Computed values

Within HSE06, a neutral phosphorus vacancy (site 3 of 5) in In7GaP5As3 [P3m1] (48-atom simulation cell) is found to have a calculated largest eigenvalue gap in the neighborhood of the Fermi level of 0.296 eV, a calculated E_gap (HOMO-LUMO) of 0.000 eV and a largest atomic spin magnetic moment of 0.110 μB.
Within r2SCAN, an AuAg4In(100) slab [C2/m] (thickness t = 17.3 Å) (remark: doubtful: the k-mesh, or the interpolation on it, may be too coarse) is found to have a vacuum work function of 4.1 eV.
Within r2SCAN, MgSnPAs [I212121] is found to have a lattice parameter a of 5.955 Å, a b-axis lattice constant of 6.027 Å and a unit-cell parameter c of 11.72 Å.
A lead dopant on an indium site in Ni3In [P63/mmc] (substituted fraction x = 1/6) was studied in MVS (remark: doubtful), where its net magnetic moment of the simulation cell (spin only) equals 0.186 μB.
Within r2SCAN, a Sr2PdAg(110) slab [Fm-3m] (thickness t = 13.2 Å) is found to have an average nearest-neighbor distance of 3.143 Å, a film thickness measured between the outermost atomic centers of 11.05 Å and a minimum atomic pair distance r_min of 3.010 Å.
Within r2SCAN, a slab cut parallel to the (11-20) plane of Y2PtTe (thickness ≈ 12 Å, indices referred to the ordered cell, Pd substituted for the outermost Pt) is found to have a vacuum work function of 3.3 eV.
Neutral hydrogen in an interstitial position in Ba3Pd4Au4 [I-42m] (33-atom supercell, referenced to the pure elements) was studied in r2SCAN, where its formation enthalpy equals 0.0 eV.
A neutral copper vacancy (site 1 of 2) in TiCu6Al6 [C2/m] (26-atom supercell, referenced to the pure elements) was studied in LDA (remark: doubtful: it includes the strain energy of another functional's geometry), where its formation enthalpy equals 1.4 eV.
Within r2SCAN, a CoNi3(11-20) slab [P-6m2] (thickness t = 4.9 Å) is found to have a vacuum work function of 4.4 eV.
A neutral tin vacancy (next to 9 Mg and 3 Sn) in Mg4Sn3 [Immm] (supercell size: 35 atoms, chemical potential limit: Mg-rich) was studied in TM (remark: doubtful: it includes the strain energy of another functional's geometry), where its formation enthalpy equals 0.9 eV.
a Cs2MoOCl5(100) slab [I4mm] (thickness t = 10.7 Å) was studied in r2SCAN, where its surface energy per unit area equals 0.1 J m-2.
Hg2Mg3Se3Te2 [Cm] was studied in PBEsol, where its V/N equals 30 Å^3/atom.
Within PET-OMat-S (machine-learned potential), a Sr2AuSb(110) slab [Fm-3m] (thickness t = 13.7 Å) is found to have a surface energy per unit area of 0.5 J m-2.
SnSi2N4 [Pm] was studied in r2SCAN, where its lattice parameter a equals 7.895 Å, its b-axis lattice constant equals 3.065 Å and its unit-cell parameter c equals 7.986 Å.
Within MACE-MPA-0 (machine-learned potential), a neutral Sr vacancy in Sr2CaAu2 [P4/mbm] (40-atom cell, from the pure elements) is found to have a formation enthalpy of 1.8 eV.
a Ti3Ni3Ge2Si(10-10) slab [P-62m] (thickness t = 10.7 Å) was studied in PBEsol, where its calculated electronic band gap equals 0.0 eV.
Within EAM (force field), PtAg2Cu4 [R3m] is found to have a B_0 of 123 GPa.
Within LDA, a carbon dopant on a nitrogen site in U2N2Te [I4/mmm] (substituted fraction x = 1/10) (remark: doubtful: it includes the strain energy of another functional's geometry) is found to have a substitution energy E_sub of 3.0 eV.
Within r2SCAN, MnBiS2Br [C2/m] (remark: not the ground state) is found to have a V/N of 24 Å^3/atom.
Within optB88-vdW, a neutral Cu interstitial in FeB-type YCu [Pnma] (32-atom cell) is found to have a density of states within about 0.4 eV of the Fermi energy of 0.786 states/eV per atom.
Within r2SCAN, AgAlSe2 [Pna21] is found to have a ΔE_f of -0.7 eV/atom.
An antimony dopant on a tungsten site in WGe2 [I4/mmm] (substituted fraction x = 1/9) was studied in SOGGA11, where its density of states within about 0.4 eV of the Fermi energy equals 0.320 states/eV per atom.
Within HLE17, a bismuth dopant on a selenium site (site 1 of 2) in a sheet of Sb2Se3 (substituted fraction x = 1/18) (remark: doubtful: the result may have an error that comes from the set-up or the analysis) is found to have a vacuum work function of 5.6 eV.
Sc4CS3 [Cmmm] was studied in r2SCAN, where its V/N equals 17 Å^3/atom.